Calculated properties

cubic GaLiRb2F6 in #225 was studied in GGA-PBEsol, where its static permittivity equals 10.

rhombohedral CoNi3Nb2 in #166 was studied in GGA-PBEsol, where its density equals 9.349 g/cm³, its mean distance to the nearest neighbour equals 2.494 Å, its lattice constant a equals 4.712 Å, its lattice constant c equals 11.66 Å and its mean distance from the Ni site to its 6 nearest neighbours equals 2.362 Å.